With optB88-vdW, we obtain for LaN2V (space group P4/mmm, no. 123) (remark: doubtful: it includes the strain energy of another functional's geometry) a heat of formation of -1.39 eV/atom.

Calculations on NiRhTa2 (space group P2/m, no. 10) ((2,2) superlattice) with GGA-PBEsol yield a heat of formation of -0.30 eV/atom.

Calculations on Si2Ge2N4SO (space group Cm) (2 + 2 superlattice) with SevenNet-l3i5 (machine-learned potential) yield a heat of formation of -0.80 eV/atom.

With optB88-vdW, we obtain for MgAu2Ga (space group P63/mmc) (remark: doubtful: it includes the strain energy of another functional's geometry) a heat of formation of -0.43 eV/atom.

With MACE-MPA-0 (machine-learned potential), we obtain for Co2GeNb2Si (space group Pmc21, no. 26) ((4,4) superlattice) a heat of formation of -0.60 eV/atom.

Calculations on GaNY3 (space group Pm-3m, no. 221) with r²SCAN yield a heat of formation of -1.17 eV/atom.

Calculations on PdPtY6Zn4 (space group Pmmm, no. 47) ((1,1) superlattice) with PET-OMat-S (machine-learned potential) yield a heat of formation of -0.62 eV/atom.

With SOGGA11, we obtain for BaPt2Ag2Au (space group Cccm) (remark: doubtful: it includes the strain energy of another functional's geometry) a heat of formation of -0.28 eV/atom.

Calculations on L11 PtCu (space group R-3m) with r²SCAN yield a heat of formation of -0.19 eV/atom.

Calculations on ordered ZrSi0.5Ge1.5 (space group Amm2, no. 38) with r²SCAN yield a heat of formation of -0.30 eV/atom.

Calculations on Mo2NiPt (space group Pmm2, no. 25) ((1,1) superlattice) with GGA-PBEsol yield a heat of formation of -0.19 eV/atom.

Calculations on CdTiGa2 (space group P4/mmm) with DFT-LDA yield a heat of formation of -0.30 eV/atom.